Calculated properties

compound  symmetry  functional  result
NaPd3Ge2  Imma, #74  r2SCAN meta-GGA  states at the Fermi level per eV per atom of its element (Pd 4d) 0.16; states at the Fermi level per eV per atom of its element (Ge 4s) 0.049; states at the Fermi level per eV per atom of its element (Ge 4p) 0.23
C14H13IN2O5  Cc, #9  r2SCAN+rVV10 shifted to the HSE06 gap  refractive index at long wavelengths 1.78; electronic permittivity 3.16; refractive index at 589 nm 1.82; birefringence at long wavelengths 0.187; birefringence at 589 nm 0.210; Abbe number 23
PtCuZn3  C2/c, #15  r2SCAN meta-GGA  states at the Fermi level 0.29 per eV per atom
MnNiRhZn  F-43m  r2SCAN meta-GGA  nearest neighbours (Mn–Ni) 2.55 Å; nearest neighbours (Rh–Zn) 2.55 Å